Simulation summary

At the GGA-PBEsol level, a single W adatom on Ru(0001) with Co in a quarter of its top layer (remark: the added element's arrangement is assumed) shows a distance to the nearest Ru atom (at its lowest site) of 2.33 Å, a height above the clean surface's outermost atom (at its lowest site) of 1.71 Å, a Bader charge (at its lowest site) of 0.47 e and a magnitude of its Hirshfeld spin moment (at its lowest site) of 0.02 μB.